Simulation summary

We ran harmonic transition-state theory on optB88-vdW//rev-vdW-DF2 on the reaction Ru(tmm)(CO)3* → Ru(CH2C(CH)CH2)(CO)3* + H* on Al-terminated RuAl(100) precovered with 14.9 Al per nm² (1.61 nm² cell, tmm: trimethylenemethane) (remark: the same calculation in rev-vdW-DF2 missed its lab check on clean surfaces' barriers; the surface itself rearranges; an adsorbed state may be short-lived; the layer is metastable; a lower path, on which other bonds change too, may exist; may be too fast, as any rise to the separated fragments isn't counted) and found that its base-10 logarithm of the forward reaction rate constant in s⁻¹ at 200 °C is -6.7, its base-10 logarithm of the forward reaction rate constant in s⁻¹ at 300 °C is -2.6 and its base-10 logarithm of the forward reaction rate constant in s⁻¹ at 400 °C is 0.2. We ran ωB97M-V//ωB97X-D3(BJ) on gaseous Co(CO)3(NO) (name: tricarbonyl(nitrosyl)cobalt) (remark: not checked against measurements; unsure, as CCSD(T) disagrees; spin-contaminated) and found that its adiabatic ionization potential is 7.56 eV.